crystal & symmetry & theory & remark & result & experiment \\
\hline
HfTi5W2Zn4 & I4/mmm, #139 & r²SCAN & - & D_calc 9.037 g/cm3; mean nearest-neighbour distance 2.732 angstrom; unit cell dimension a 4.524 angstrom; lattice constant c 18.80 angstrom; ⟨d⟩ from the Hf site to its 8 NNs 2.807 angstrom & - \\
Na2La2SSe3 & P3m1 & r²SCAN & - & D_calc 4.312 g/cm3; mean nearest-neighbour distance 3.012 angstrom; unit cell dimension a 4.308 angstrom; lattice constant c 14.20 angstrom; ⟨d⟩ from the Na site to its 6 NNs 3.132 angstrom & - \\
Ca4Mn4Sn3Ge & I4mm, #107 & PBEsol & not the ground state & D_calc 4.911 g/cm3; mean nearest-neighbour distance 2.791 angstrom; unit cell dimension a 6.199 angstrom; lattice constant c 14.24 angstrom; mean first-shell distance ⟨R⟩ for the Ca site 3.377 angstrom & - \\
YCuInGa4 & P4/mmm, #123 & r²SCAN & - & D_calc 6.850 g/cm3; mean nearest-neighbour distance 2.701 angstrom; unit cell dimension a 4.442 angstrom; lattice constant c 6.708 angstrom; ⟨d⟩ from the Cu site to its 8 NNs 2.570 angstrom & - \\
ordered Ge0.5Si2.5C & Amm2, #38 & r²SCAN & - & D_calc 3.255 g/cm3; mean nearest-neighbour distance 2.075 angstrom; unit cell dimension a 3.442 angstrom; unit-cell parameter b 6.980 angstrom; lattice constant c 10.07 angstrom; ⟨d⟩ from the Ge site to its 4 NNs 2.195 angstrom & - \\
IrPt & R-3m, #166 & r²SCAN & - & D_calc 21.74 g/cm3; mean nearest-neighbour distance 2.745 angstrom; unit cell dimension a 2.766 angstrom; lattice constant c 13.39 angstrom; ⟨d⟩ from the Pt site to its 12 NNs 2.755 angstrom & - \\
SrPbF6 & Fm-3m, #225 & r²SCAN & - & D_calc 3.789 g/cm3; mean nearest-neighbour distance 2.111 angstrom; unit cell dimension a 8.949 angstrom; ⟨d⟩ from the Pb site to its 6 NNs 2.069 angstrom & - \\
SrTiO3 & P2_1/m, #11 & r²SCAN & - & D_calc 3.729 g/cm3; mean nearest-neighbour distance 1.951 angstrom; unit cell dimension a 5.807 angstrom; unit-cell parameter b 3.862 angstrom; lattice constant c 7.836 angstrom; lattice angle β of the conventional cell 111.6 degrees & SrTiO3 (Pm-3m): density = 5.13 g/cm³ (synthetic) \\